Computed values

compound, space group, case, expt., theory, remark, electron effective mass m* [m_e]
λ-tantalum pentoxide, -, external pressure of 10 GPa, -, PW91, -, 0.58
PbCdSSe, P3m1, +0.5% axial strain in the [11-20] direction, -, PBEsol, doubtful, 0.27
TaSbO5, I4mm, -, -, PBE, -, 0.87
Pb2ZrHfO6, I4mm, -, -, WC, -, 0.32
W2MoS6, Cm, -, -, PBE+D3(BJ), "doubtful: the k-points may have missed a band edge, or a crossing of bands", 0.58
ZnIn2GeO6, I4/m, -, -, PBEsol, doubtful: the gap is so narrow that the bands may be inverted, 0.85
AlB7N8, Fmm2, -, -, GFN1-xTB (tight binding), doubtful: it relaxed to a cell whose proportions differ from the given one's by over 8%, 1.27
WMo3Te8, Imm2, -, -, optB88-vdW, doubtful, 0.59
MgZn2S3, Imm2, -, -, LDA, -, 0.20
lanthanum tantalate, Cmc21, [100]–[010] shear strain: +3%, -, r²SCAN, -, 1.52
B1 lead selenide, -, (111)-plane biaxial strain: -1%, "unstrained PbSe (NaCl type, Fm-3m): electron mass 0.048 m_e (density-of-states, single valley)", PBE, doubtful: the gap is so narrow that the bands may be inverted, 0.13
Ge2NI, Pmn21, -, -, GLLB-SC, -, 0.59
Zn2Ge2AsP3, C2, external pressure of 3 GPa, -, PBE, -, 0.23
Ba2AgSb, Fm-3m, -, -, PBE, doubtful: the gap is so narrow that the bands may be inverted, 0.15
CdSn2ZnO4, Imm2, -, -, r²SCAN+rVV10, -, 2.68
AlCd2InO5, P63/mmc, -, -, PBEsol, doubtful: the gap is so narrow that the bands may be inverted, 0.10
Pb3ZrTi2O9, Pmm2, +2% biaxial strain in the (001) plane, -, r²SCAN, doubtful, 1.23
KBiZr2O6, C2/m, "+1.5% (010) biaxial strain, out-of-plane dimension fixed", -, PBE, -, 1.28
Mg4GeSiO8, P3m1, -1.6% axial strain in the [0001] direction, -, PBEsol, -, 0.41
BaSrHfTiO6, Pmm2, -, -, LDA, -, 0.60
InAlO3, R3m, -, -, LDA, -, 0.28
GaAl3N4, P-43m, +1.6% biaxial strain in the (001) plane, -, PBE, doubtful: the result may have an error that comes from the set-up or the analysis, 0.35
lithium phosphate, Pmn21, at the lattice parameters of Li3VO4, -, r²SCAN, -, 0.61
cubic magnesium germanide, -, external pressure of 1 GPa, "Mg2Ge (CaF2 type, Fm-3m) at ambient pressure: electron mass 0.18 m_e (lowest conduction subband at X)", r²SCAN, -, 0.24
lithium tellurite, Cc, -, -, WC, -, 0.93
Ba2LaNbO6, C2/m, (100)-plane biaxial strain: -1%, -, PBE, -, 0.83
Sn3Se4S2, -, "2D form, uniaxially strained in-plane by -1%, normal to a shortest lattice vector", -, PBEsol, -, 0.33
SnSiO4, Cc, -, -, PBEsol, -, 0.72
In2SeS, P3m1, at 4.5 GPa, -, PBE+D3(BJ), -, 0.10
Ag6SiMoO8, R3, (10-10)-plane biaxial strain: +1.5%, -, PBE, -, 0.57
Ba2ZrPbO6, P4/mmm, -, -, PBE, -, 0.19
h-BN, P63/mmc, +2% biaxial strain in the (0001) plane, -, non-SCC DFTB+LJ (tight binding), -, 0.62